DFT results

Q: What does AM05 give for intermetallic SrLa$_4$Ag$_5$ (No. 123)?
A: The density of states within about 0.2 eV of the Fermi level is 1.008 states/eV per atom.

Task: estimate the r²SCAN+SOC result for tantalum niobium germanide (TaNb$_2$Ge$_2$) (No. 127).
Answer: density of states within about 0.2 eV of the Fermi level 0.517 states/eV per atom

Q: What does MACE-MPA-0 (machine-learned potential) give for a neutral vacancy on the tantalum sublattice (site 2 of 2) in calcium tantalum oxide (Ca$_3$TaO$_6$) (No. 148) (pure-element reservoirs, 40-atom supercell)?
A: The defect formation energy is 11.39 eV.

Q: What does PET-MAD-S 1.6+D3(BJ) (machine-learned potential) give for RaSnF6 (R-3)?
A: The lowest optical phonon at the zone centre (negative if imaginary) is 81.70 cm⁻¹.

Task: estimate the rev-vdW-DF2 result for a sheet of epsilon-indium monoselenide (1L).
Answer: ionization potential 6.18 eV

Task: estimate the TASK result for åkermanite-type CuSr$_2$Si$_2$O$_7$.
Answer: largest spin moment on one atom 0.711 μB

Task: estimate the PBEsol result for lead on the tin site in silver tin antimonide (Ag$_6$SnSb) (No. 123) (1 of 4 replaced).
Answer: substitution energy 0.46 eV

Task: estimate the HISS result for the (11-20) surface of LiCrSe2 (R-3m) (14.6 Å film).
Answer: net moment 0.75 μB per atom

Task: estimate the r2SCAN result for a neutral vacancy on the palladium sublattice (site 3 of 3) in intermetallic Ba$_2$SrPd$_4$Sn$_3$ (No. 115) (pure-element reservoirs, 30-atom supercell) (remark: doubtful: it includes the strain energy of another functional's geometry).
Answer: defect formation energy 0.98 eV

Task: estimate the PBEsol result for neutral interstitial nitrogen in intermetallic ScCu$_4$Al (No. 216) (pure-element reservoirs, 24-atom supercell).
Answer: defect formation energy 0.25 eV

Q: What does PBEsol give for a (101)-oriented surface of intermetallic Ti$_4$RhCo (No. 123) (11.4 Å thick layer) (remark: doubtful: the cell isn't fully relaxed)?
A: The surface energy is 2.45 J/m².

Task: estimate the HISS result for intermetallic La$_2$Au$_4$CuGa$_3$ (No. 115).
Answer: elastic constant C33 128.4 GPa, elastic constant C44 30.85 GPa and Poisson's ratio (Hill average) 0.387

Q: What does PBEsol give for the (010) surface of MgCd2STe2 (Imm2) (6.6 Å film)?
A: The surface energy is 0.32 J/m².

Task: estimate the HSE06 result for a (001)-oriented surface of Co$_2$CuAs$_2$O$_8$ (No. 2) (18.7 Å thick layer).
Answer: electron affinity 5.29 eV

Task: estimate the MACE-MPA-0 (machine-learned potential) result for intermetallic MoWRu$_4$Ni$_4$ (No. 38).
Answer: bulk modulus 257 GPa

Task: estimate the r2SCAN result for NiAs-type CuSn (No. 194).
Answer: lattice constant a 4.141 Å and lattice constant c 5.020 Å
When it is measured, a = 4.198, c = 5.096 Å (NiAs type).

Task: estimate the r²SCAN+rVV10 result for NiV2O6 (C2/c).
Answer: largest spin moment on one atom 1.681 μB

Q: What does PBEsol give for lead on the indium site (site 1 of 3) in indium gallium antimonide (In$_5$GaSb$_6$) (No. 25) (1 of 20 replaced) (remark: doubtful)?
A: The substitution energy is 0.73 eV.

Task: estimate the HSE06 result for a (11-20)-oriented surface of cadmium zinc telluride (CdZn$_3$Te$_4$) (No. 160) (6.5 Å thick layer).
Answer: electron affinity 3.31 eV

Task: estimate the r2SCAN result for neutral antisite gallium on the aluminum sublattice (next to 2 As and 2 P) in Al$_2$Ga$_2$P$_3$As (No. 6) (32-atom simulation cell).
Answer: mean outward shift of the defect site's first shell of neighbours -0.001 Å and largest shift of a host atom 0.004 Å

Q: What does PET-OMAD-S (machine-learned potential) give for a neutral vacancy on the palladium sublattice in palladium monotelluride (No. 160) (Te-rich limit, 30-atom supercell)?
A: The defect formation energy is 0.29 eV.

Q: What does PBEsol give for Mg4LaCu (P-62m)?
A: The density of states within about 0.4 eV of the Fermi level is 0.667 states/eV per atom.

Task: estimate the r²SCAN+D3(BJ) result for InGaPSb (P3m1).
Answer: calculated band gap 0.00 eV

Q: What does HSE06 give for a (100)-oriented surface of intermetallic Ag$_5$Cu$_4$ (No. 42) (7.8 Å thick layer) (remark: doubtful: it includes the strain energy of another functional's geometry)?
A: The surface energy is 0.99 J/m².

Q: What does r²SCAN+rVV10 give for the (110) surface of Co3CuAl4 (P2/m) (11.5 Å film)?
A: The surface energy is 2.24 J/m².

Q: What does PBEsol give for scandium zinc sulfide (Sc$_3$ZnS) (No. 63)?
A: The volume is 19.4 Å³ per atom.

Q: What does optB86b-vdW give for bismuth on the tantalum site (site 2 of 2) in intermetallic Ta$_3$W$_4$Mo (No. 123) (1 of 12 replaced)?
A: The density of states within about 0.4 eV of the Fermi level is 0.590 states/eV per atom.

Task: estimate the PBEsol result for calcium palladium antimonide (CaPd$_2$Sb) (No. 62).
Answer: bulk modulus 91 GPa

Q: What does LDA give for Sn$_3$TiSSe$_7$ (No. 156)?
A: The calculated gap between filled and empty levels is 0.000 eV.

Task: estimate the optPBE-vdW result for a neutral As vacancy (site 2 of 3) in Ga2AlAs3 (Cc) (48-atom cell, from the pure elements) (remark: doubtful: it includes the strain energy of another functional's geometry).
Answer: defect formation energy 2.74 eV

Q: What does PBEsol give for S substituting for Se (site 4 of 6) in MgCd3Zn2Se6 (Cm) (1 in 18)?
A: The calculated widest gap near the Fermi level is 0.931 eV and the calculated gap between filled and empty levels is 0.931 eV.

Q: What does HISS give for Sc4TiIn5 (P4/mmm)?
A: The calculated band gap is 0.00 eV.